Calculated properties

A surface Ru atom (bonded to 3 H and 9 Ru, and to N of the adsorbate; 0.2 Å above the adsorbate-free surface's top heavy atom) beside intact adsorbed (3-aminopropyl)triethoxysilane on 1 ML H(fcc)/Ru(0001) (surface coverage 0.63 nm⁻²) was studied in PBEsol ΔSCF on r2SCAN+rVV10 geometries (remark: its lab check passed, but had no case like this; at best metastable, as a reacted form is lower), where its Ru 3d5/2 core-level binding energy (CLBE, Fermi-level reference, aligned to one measured peak) equals 279.99 eV and its Ru 3d5/2 binding energy shift relative to the substrate peak equals -0.01 eV.